Calculated properties

When tetragonal Y<sub>2</sub>MoNbSi<sub>2</sub> [P-4m2] is calculated with r2SCAN, the spin polarization near E<sub>F</sub> is -27.41 % and the largest local magnetic moment (spin contribution) is 0.258 μB.

We ran HSE06 on orthorhombic La<sub>2</sub>CuAu [Amm2] (remark: doubtful: it includes the strain energy of another functional's geometry) and found that its enthalpy of formation is -0.50 eV per atom.

When tetragonal CoRu<sub>3</sub>Ni<sub>4</sub> [P4/mmm] is calculated with r2SCAN (remark: doubtful: the cell isn't fully relaxed), the polycrystalline transverse sound velocity is 2.515 km s⁻¹ and the Debye temperature derived from elastic moduli is 371.1 K.

We ran PET-MAD-S 1.6 (machine-learned potential) on Cu3Au-type ScIr<sub>3</sub> and found that its cell volume per atom is 15.1 A^3/atom.